Simulation summary

Compound & Symmetry & Method & Remark & Result \\
\hline
TlPbPmBr6 & P-31c & HSE & 4f levels left out & theoretical minimum direct band gap 4.36 eV \\
C6H8ClNO2 & P-1 & HSE & - & theoretical minimum direct band gap 4.11 eV; theoretical SOC-corrected band gap 3.96 eV \\
AgClF2 & P-1 & HSE & - & theoretical minimum direct band gap 2.04 eV \\
Mg3Ta6O11 & P-3m1 & GW (G0W0@r2SCAN) & - & theoretical minimum direct band gap 1.82 eV; quasiparticle renormalization factor Z at the VBM 0.76; renormalisation factor Z at the conduction-band minimum 0.77; theoretical SOC-corrected band gap 1.27 eV; theoretical minimum vertical band gap in the presence of SOC 1.77 eV \\
SrPt(PO4)2 & C2/m & HSE & - & theoretical minimum direct band gap 3.78 eV; theoretical SOC-corrected band gap 3.53 eV; theoretical minimum vertical band gap in the presence of SOC 3.79 eV \\
Ra2PoSe2 & I4/mmm & HSE & - & theoretical minimum direct band gap 2.28 eV; theoretical SOC-corrected band gap 1.47 eV; theoretical minimum vertical band gap in the presence of SOC 1.82 eV \\
TlAgPuCl5 & C2/c & HSE & - & theoretical minimum direct band gap 3.49 eV \\
MnCrVO4 & Imma & HSE & - & theoretical minimum direct band gap 2.90 eV \\